With r2SCAN with semicore states, we obtain for an O atom (bonded to 1 In and 2 Zn at 1.88 to 2.07 Å) in InGaZnO₄ (amorphous) (pristine, quenched model 5) (remark: such values missed their lab check; a learned potential made the glass) a quadrupole coupling C_Q of ¹⁷O of 2.76 MHz.